Simulation summary

| Compound | Space group | Method | Remark | Alloy formation enthalpy from the P422 parent compounds TaNbTe$_8$ and TaNbSe$_8$ [meV atom⁻¹] |
|---|---|---|---|---|
| monoclinic TaNbTe$_4$Se$_4$ | P2, no. 3 | PBE | doubtful: it includes the strain energy of another functional's geometry | -3.555 |